We ran r2SCAN on trigonal BaSr2As2 (space group P-3m1) and found that its static dielectric constant is 15.

When triclinic ZnInGaSe2STe (space group P1) is calculated with r2SCAN, the static dielectric constant is 10.

We ran r2SCAN on monoclinic BaSrPdPtH8 (space group Cm) and found that its static dielectric constant is 11.

We ran r2SCAN on Mg3ZnTe4 (space group P-43m) (+1.5% biaxial strain in the (111) plane) and found that its static dielectric constant is 8.

When LiNbO3-type ZnGeO3 (space group R3c) (uniaxially strained by +1% along [11-20]) is calculated with r2SCAN, the static dielectric constant is 18.

When CaAuF5 (space group P-1) (+1% biaxial strain in the (001) plane, other dimensions held) is calculated with PBEsol, the static dielectric constant is 5.

We ran PBEsol on rhombohedral In2Al3As3P2 (space group R3m) (ε_biax = -1% in the (0001) plane) and found that its static dielectric constant is 12.

When monoclinic Cu2InAlO4 (space group P2/m) is calculated with PBEsol (remark: doubtful), the static dielectric constant is 10.

When triclinic Cs3RbTlBr5 (space group P1) is calculated with r2SCAN, the static dielectric constant is 8.

When monoclinic Mg2Zn2CdS2Te3 (space group Cm) is calculated with PBEsol (remark: doubtful), the static dielectric constant is 10.

When trigonal RbAu3S2 (space group P-3m1) is calculated with PBEsol, the static dielectric constant is 10.

We ran PBEsol+D3(BJ) on cubic SrCa3O4 (space group Pm-3m) (ε_biax = +2% in the (001) plane) and found that its static dielectric constant is 24.